Calculated properties

| Compound | Case | Theory | Remark | Result |
|---|---|---|---|---|
| interstitial H near the Al<sub>2</sub>O<sub>3</sub>/Si(001) interface | 0.1 Å into the Si from interface 1, the upper (001) face of Si against Al2O3, bonded to 1 O at charge +1, bonded to 1 Si at charge -1 | r2SCAN | one site in one model; the same calculation in HSE06 missed its lab check | effective correlation energy U (negative for negative-U behavior), charge state 0 0.11 eV |
| non-crystalline In–Ga–Zn oxide with [In]:[Ga]:[Zn] = 2:1:1 | O atom (bonded to 2 In and 2 Zn; 3.98 Å from the defect) at interstitial H (charge -1; as a hydroxyl; nearest metals Ga at 2.4 Å, In at 2.5 Å, Ga at 2.7 Å, Zn at 2.7 Å and In at 2.7 Å) | HSE06 on r2SCAN geometries | such values missed their lab check; a learned potential made the glass; metals trap two of the electrons, and in HSE06 such forms are almost never as stable as charge +1; includes a lasting rearrangement of the glass | ¹⁷O quadrupole coupling constant (C_Q) -2.11 MHz |
| the reaction Ni(tmeda)Cl2* + Al(C2H5)3* → Ni(tmeda)Cl* + Al(C2H5)3Cl* on Al-terminated Ni2Al3(10-11) | tmeda: tetramethylethylenediamine | harmonic transition-state theory on r2SCAN+rVV10//rev-vdW-DF2 | the same calculation in rev-vdW-DF2 missed its lab check on barriers; only an estimate, as no saddle converged; a reactant or product has no intact minimum | log10 of the reverse rate coefficient in s⁻¹ per surface site at 300 °C, for unit coverages of the reacting species 2.3 |
| bond scission in SiHCl<sub>3</sub>* yielding SiHCl<sub>2</sub>* + Cl* on Si-terminated NbSi<sub>2</sub>(10-12) after adsorption of an additional 13.7 Si atoms nm⁻² | slab area 1.53 × 10⁻¹⁴ cm² per cell | harmonic transition-state theory on RPBE//rev-vdW-DF2 | the layer has a lower arrangement that the search missed | log₁₀ of the surface reaction probability per collision from the gas phase at 300 °C -16.2 |